methylated a-SiO2 slab modeling SiOCH, bearing 2.8 Si-CH3 groups and 1.4 OH groups per nm², reaction OH* + HCOOH → O2CH* + H2O, at a gas pressure of 10 Pa, in a 1.45 nm² simulation cell by transition-state theory on HSE06-D3(BJ)//r2SCAN+rVV10 (remark: not checked against measurements; one patch of a glass that a learned potential made; the slab may have a lower form) → Arrhenius activation energy for desorption of the gaseous product at 250 °C 0.23 eV, log10(k_des/s⁻¹) of the gaseous product at 250 °C 12.7